{"formula": "amorphous InGaZnO4 of low density (5.24 g/cm³)", "case": "O atom (bonded to 2 Ga and 2 Zn; 2.71 Å from the defect) at interstitial H (charge -1; as H on metal; nearest metals Zn at 1.6 Å, Zn at 2.6 Å, Ga at 2.7 Å, Zn at 3.1 Å and In at 3.1 Å)", "xc": "HSE06 on r2SCAN geometries", "remark": "such values missed their lab check; a learned potential made the glass; usually not the lowest form at this charge", "¹⁷O quadrupolar coupling constant C_Q [MHz]": 3.16}